DFT results

formula  case  method  zinc-67 nuclear quadrupole coupling constant (NQCC) [MHz]  net spin within the atom's Voronoi cell [electrons]
B4 ZnO  defect pair of a nitrogen-on-oxygen substitution and a nitrogen-on-oxygen substitution (N_O–N_O), charge -1, spin 1/2, about Cs symmetry, nucleus: Zn with 1 N at 1.93 Å and 3 O at 2.00 to 2.01 Å, 1.93 Å from the atom with the most spin, mean of 2 alike  r2SCAN on HSE06 geometries  -19.6  0.007